{"compound": "monoclinic AsGa4N2P", "space_group": "Cm", "system": "point defect As_i^0, 32-atom supercell, referenced to the pure elements", "method": "r2SCAN", "formation enthalpy [eV]": 2.80}
{"compound": "tetragonal Ag3AuY4", "space_group": "P4/mmm", "system": "point defect Y_i^0, 32-atom supercell, referenced to the pure elements", "method": "PBEsol", "formation enthalpy [eV]": 3.39}
{"compound": "tetragonal In3N6Sc2Y", "space_group": "P4mm", "system": "point defect In_Y^0, 48-atom supercell, referenced to the pure elements", "method": "LDA", "remark": "doubtful: it includes the strain energy of another functional's geometry", "formation enthalpy [eV]": 4.20}
{"compound": "tetragonal In4Mg9", "space_group": "I4/m", "system": "point defect Va_In^0, 39-site supercell, μ_Mg at the Mg-rich limit", "method": "MACE-MPA-0 (machine-learned potential)", "formation enthalpy [eV]": 0.67}
{"compound": "monoclinic Ag2SnTe3", "space_group": "Cc", "system": "point defect Sn_i^0, 36-atom supercell, referenced to the pure elements", "method": "HSE06", "remark": "doubtful: it includes the strain energy of another functional's geometry", "formation enthalpy [eV]": 1.16}
{"compound": "LaZn2GaGe", "space_group": "P4/nmm", "system": "neutral Ge vacancy, 40-atom cell, from the pure elements", "method": "PBEsol", "formation enthalpy [eV]": 1.50}
{"compound": "Cd6S5Se", "space_group": "R3", "system": "neutral Se-on-S antisite (site 1 of 3), 24-atom cell, from the pure elements", "method": "r2SCAN", "formation enthalpy [eV]": 0.15}
{"compound": "tetragonal As5GeSc8", "space_group": "I-4", "system": "point defect Va_Sc^0 (site 2 of 2), 28-atom supercell, referenced to the pure elements", "method": "r2SCAN", "formation enthalpy [eV]": 1.41}